DFT results

r²SCAN with a full core hole predicts that an O atom (neighbours Ga at 1.84 Å (which has 4 O), Ga at 1.91 Å (4 O), Ga at 1.96 Å (4 O)) in amorphous InGaZnO4 generated with a cooling rate of 270 K/ps (defect-free, quenched sample 3, 1 eV broadening, energy scale calibrated to ZnO's measured peak) (remark: such values missed their lab check; a learned potential made the glass) has an O K-edge absorption onset at a cross section of 0.25 Mb of 532.78 eV, a center of mass of the O K-edge XAS spectrum between 528 and 548 eV of 538.63 eV and a X-ray energy at which the O K-edge absorption has its only peak of 535.3 eV.